[HISS] V_O with added H near the a-Al2O3/a-InGaZnO4 interface, depth in a-Al2O3 = 0.4 Å, relative to interface 2 (remark: one site in one model; the defect moves or rebonds away from this site; an unsure charge correction; a lower structure may be missing; the passivant doesn't stay bonded at the defect; includes a wider rearrangement of the stack; not checked against measurements): binding energy (positive if bound) relative to a free H atom (charge +2 before and after) = 0.50 eV
[PBEsol] Si (001) (2×1 phase, H-capped elsewhere), band of the wag of NH2 bonded to Ge (mixed with the Ge-N stretch of NH2 bonded to Ge; one mode per cell) at the reacting site after the step NH3(g) → NH2* + H* (at the two atoms of one dimer (bare Ge and bare Ge)), slab model with a cell area of 2.4 nm² (remark: the product may have lower forms): harmonic wavenumber = 506 cm-1